learned potential, on a structure that it relaxed and DFT didn't gives the (001) surface of PdPbBi2 (P4/nmm) a carbon adatom adsorption energy Ead predicted by an ML potential on its own relaxed structure of 5.12 eV, a CH3 adsorption energy from relaxation with a machine-learned potential of 0.89 eV and a difference in adsorption energies (C minus CH3) from geometry optimisation with a machine-learned force field of 4.24 eV. r2SCAN+rVV10 predicts that potassium chlorosulfate (P21/m, no. 11) has an atomic volume of 18.5 Å³ per atom. r²SCAN predicts that interstitial H (H_i) in LuGa3 (Pm-3m, no. 221) has a binding energy of an extra hydrogen atom to the host lattice of -0.63 eV, a relaxation volume of one H interstitial of 6.9 Å^3 and a H-induced change in net cell magnetic moment (one atom added) of 0.00 μ_B. r2SCAN+rVV10 predicts that LuPt (Pm-3m, no. 221) has an atomic volume of 19.4 Å³ per atom.